Task: estimate the DFT (PBE) result for BaMn₂O₃ (space group Cmmm).
Answer: mass per unit volume 5.120 g cm⁻³, average nearest-neighbor distance 2.092 Å, unit-cell edge length a 4.026 Å, unit-cell edge length b 11.91 Å, unit-cell edge length c 3.995 Å and ⟨d⟩ from the Ba site to its 8 NNs 2.855 Å